Q: What does PBEsol give for a (001) slab of NaCl-type thulium monosulphide (5.5 Å thin film) (remark: doubtful: the average over energy may be far from the value at the Fermi level itself, and can even change the other way)?
A: The density of states N(E) averaged over approximately EF ± 0.2 eV is 4.704 states/eV per atom.

Q: What does PBEsol give for ScYMg (P4/nmm)?
A: The density of states N(E) averaged over approximately EF ± 0.2 eV is 1.148 states/eV per atom.

Q: What does PBEsol give for a (100) slab of GaAu2LaSi (P4/nmm) (10.8 Å thin film)?
A: The density of states N(E) averaged over approximately EF ± 0.2 eV is 0.505 states/eV per atom.

Q: What does rev-vdW-DF2 give for CrB-type GaLa (Cmcm)?
A: The density of states N(E) averaged over approximately EF ± 0.2 eV is 1.032 states/eV per atom and the average vF is 2.312 10⁵ m/s.

Q: What does HSE06 give for TaRu3Al2 (P4/mmm)?
A: The density of states N(E) averaged over approximately EF ± 0.2 eV is 0.248 states/eV per atom.

Q: What does r2SCAN give for a (010) slab of InPt2Y (P2_1/m) (10.9 Å thin film) (remark: doubtful)?
A: The density of states N(E) averaged over approximately EF ± 0.2 eV is 0.485 states/eV per atom.

Task: estimate the r2SCAN result for a (100) slab of Cu3Pd (I4/mmm) (5.5 Å thin film).
Answer: density of states N(E) averaged over approximately EF ± 0.2 eV 0.270 states/eV per atom

Q: What does HSE06 give for a (0001) film of Co (about 10 Å thick, with Fe for the outermost Co)?
A: The density of states N(E) averaged over approximately EF ± 0.2 eV is 0.567 states/eV per atom, the spin polarization near the Fermi level is -62.16 % and the largest on-site spin moment is 3.068 μB.

Q: What does HSE06 give for Ca3Pd2As4 (C2/m)?
A: The density of states N(E) averaged over approximately EF ± 0.2 eV is 0.268 states/eV per atom.

Q: What does WC give for Ru2MgGe2 (I4/mmm)?
A: The density of states N(E) averaged over approximately EF ± 0.2 eV is 0.252 states/eV per atom.

Task: estimate the HSE06 result for a (0001) film of CrPd3Cu3 (about 11 Å thick (on the ordered crystal's own axes), with Mn for the outermost Cr) (remark: doubtful: the cells may be in different spin or electronic states, so their differences needn't come from the stated change).
Answer: density of states N(E) averaged over approximately EF ± 0.2 eV 0.227 states/eV per atom, spin polarization near the Fermi level 30.57 % and largest on-site spin moment 4.428 μB

Task: estimate the r2SCAN result for ZrScN2 (P4/mmm).
Answer: density of states N(E) averaged over approximately EF ± 0.2 eV 0.220 states/eV per atom and average vF 8.980 10⁵ m/s

Task: estimate the r²SCAN+rVV10 result for AgNiPt4 (P4/mmm).
Answer: density of states N(E) averaged over approximately EF ± 0.2 eV 0.734 states/eV per atom, spin polarization near the Fermi level -18.99 % and largest on-site spin moment 1.074 μB

Task: estimate the r2SCAN result for a (100) slab of AlAuLa (Imm2) (4.6 Å thin film).
Answer: density of states N(E) averaged over approximately EF ± 0.2 eV 0.797 states/eV per atom

Q: What does r²SCAN+SOC give for a (110) slab of orthorhombic molybdenum hemicarbide (11.1 Å thin film)?
A: The density of states N(E) averaged over approximately EF ± 0.2 eV is 0.560 states/eV per atom.

Task: estimate the HSEsol result for CuNb2CS2 (P3m1).
Answer: density of states N(E) averaged over approximately EF ± 0.2 eV 0.200 states/eV per atom